{"formula": "Ir", "sg": "Fm-3m", "case": "free-standing 0.44 nm diameter [111] nanowire, 7 atoms per repeat, in a competing spin state with moments of up to 0.79 μB that sum to 4.14 μB", "xc": "PBEsol on rescaled r²SCAN geometries", "energy per 7-atom cell relative to the spin state with moments of up to 1.41 μB summing to 7.3 μB [eV]": 0.061}